| Compound | Symmetry | System | Functional | Remark | Result | experimental value |
|---|---|---|---|---|---|---|
| La₂Ni₂GeSi | P6̄m2, hexagonal | neutral Ge vacancy, 24-atom supercell, referenced to the pure elements | AM05 | doubtful: it includes the strain energy of another functional's geometry | defect formation energy 2.84 eV | - |
| V₁₆SiC₄ | C2/m, monoclinic | neutral vanadium vacancy (site 3 of 6), 42-atom supercell, referenced to the pure elements | MACE-MPA-0 (machine-learned potential) | - | defect formation energy 1.77 eV | - |
| Hf₄S₅Se₂Te | Cm, monoclinic | - | vdW-DF-C09 | doubtful: the average over energy may be far from the value at the Fermi level itself, and can even change the other way | electronic DOS in a window of about ±0.4 eV centered on the Fermi energy 0.179 states/eV per atom | - |
| L12 NbRu₃ | - | Zr incorporated on the Ru sublattice, sublattice concentration 1/24 | MS-PBEl | - | electronic DOS in a window of about ±0.4 eV centered on the Fermi energy 1.051 states/eV per atom | - |
| CaPdAl₂Ge | Fmm2, orthorhombic | - | DFT-PBEsol | - | electronic DOS in a window of about ±0.4 eV centered on the Fermi energy 0.259 states/eV per atom; G_VRH 48.05 GPa; polycrystalline Young's modulus (Hill) 121.7 GPa; isotropic Poisson ratio (VRH) 0.266; longitudinal wave velocity of the polycrystalline aggregate 5.575 km s⁻¹; transverse sound velocity vt of the polycrystalline aggregate 3.147 km s⁻¹ | - |
| InGaSTe | R3m | sheet, 1 layer | optB88-vdW | doubtful | electron affinity (EA) 4.76 eV | - |
| Ru7Co | P-6m2 | (11-20) surface, 6.7 Å film | DFT-PBEsol | - | net magnetic moment μ 0.17 μB per atom | - |
| MgSnFeF₆ | C2, monoclinic | - | PET-OMat-S (machine-learned potential) | - | G_VRH 24.37 GPa; polycrystalline Young's modulus (Hill) 64.06 GPa; isotropic Poisson ratio (VRH) 0.314; longitudinal wave velocity of the polycrystalline aggregate 4.783 km s⁻¹; transverse sound velocity vt of the polycrystalline aggregate 2.490 km s⁻¹; θD from the mean sound velocity 338.8 K | - |
| Cd₃ZnTeSe₃ | Cm, monoclinic | - | DFT-PBEsol | - | G_VRH 17.67 GPa; polycrystalline Young's modulus (Hill) 47.66 GPa; highest Γ-point phonon frequency of the simulation cell 206.4 cm-1; energy of mixing ΔE_mix (reference states: Cd₃ZnTe₄ and Cd₃ZnSe₄, both in space group I4̄2m) 8.112 meV per atom; isotropic Poisson ratio (VRH) 0.349; longitudinal wave velocity of the polycrystalline aggregate 3.645 km s⁻¹ | - |
| Zn₃Al | R3̄m, rhombohedral | (112̄0) face, slab thickness = 5.6 Å | DFT (LDA) | - | workfunction 4.13 eV | - |
| Cr2B | I4/mcm | (101) surface, 11.4 Å film | DFT (LDA) | - | workfunction 4.61 eV | Cr2B (phase not stated): work function = 2.58 eV (298 K) |
| Ge₂SnF₈ | C2/m, monoclinic | two-dimensional crystal, number of layers: 1 | DFT (LDA) | - | VBM depth below vacuum 7.33 eV | - |
| Li2RuSnO6 | Pnn2 | (100) surface, 9.8 Å film | optPBE-vdW | doubtful | workfunction 6.40 eV | - |
| Sc₃TiIr₄ | P4/mmm, tetragonal | (110) face, slab thickness = 8.7 Å | DFT-r2SCAN | - | average distance from each atom to its closest neighbor 2.666 angstrom; vertical distance between the film's topmost and bottommost nuclei 6.948 angstrom; min. internuclear distance 2.505 angstrom | - |
| GaAl₃As₄ | Cm, monoclinic | neutral As self-interstitial, 32-atom supercell | r²SCAN+D4 | - | calculated largest eigenvalue gap in the neighborhood of the Fermi level 0.364 eV; calculated highest occupied to lowest unoccupied eigenvalue gap 0.364 eV | undoped Ga0.25Al0.75As (alloy, F-43m): band gap = 2.0 eV (300 K, indirect, Schottky barrier photoresponse) |
| NbO2I | Pnma | - | DFT (LDA) | doubtful: it includes the strain energy of another functional's geometry | enthalpy of formation -2.44 eV atom⁻¹ | - |
| CoIr5Cu2Al6 | Pm | - | DFT-HSE06 | - | net magnetic moment μ 0.16 μB per atom | - |
| Sc4SiS3 | I4/mmm | - | DFT-HSE06 | - | electronic DOS in a window of about ±0.4 eV centered on the Fermi energy 0.295 states/eV per atom | - |
| BaCuSi2P3 | P21/m | Pb substituting for Si, 1 in 8 | B3LYP | - | calculated largest eigenvalue gap in the neighborhood of the Fermi level 1.615 eV; calculated highest occupied to lowest unoccupied eigenvalue gap 1.615 eV | - |
| CdI2-type SiS2 | P-3m1 | Cu substituting for Si, 1 in 9 | r²SCAN+D3(BJ) | - | unit-cell edge length a 3.271 angstrom; lattice parameter c 5.791 angstrom; mean dopant–neighbour distance over the 6 closest atoms 2.347 angstrom; per-atom volume change ΔV/V0 -0.868 % | - |
| CsIBrF | I4/mmm, tetragonal | - | DFT-HSE06 | - | mass density 4.020 g/cm^3; average distance from each atom to its closest neighbor 2.682 angstrom; unit-cell edge length a 6.211 angstrom; lattice parameter c 15.36 angstrom; average distance from I to its 2 nearest neighbors 2.535 angstrom; average distance from Br to its 2 nearest neighbors 2.566 angstrom | - |
| Sc₄TaP₄N | Immm, orthorhombic | - | MACE-MPA-0 (machine-learned potential) | - | bulk modulus B 128 GPa | - |
| Al₂GeO₅ | Cmcm, orthorhombic | - | PBEsol+D3 | doubtful: it includes the strain energy of another functional's geometry | enthalpy of formation -2.58 eV atom⁻¹ | - |
| La₂Pd₃RuGe₄ | P4̄m2, tetragonal | neutral La vacancy, 30-atom supercell | DFT (LDA) | - | electronic DOS in a window of about ±0.4 eV centered on the Fermi energy 0.506 states/eV per atom | - |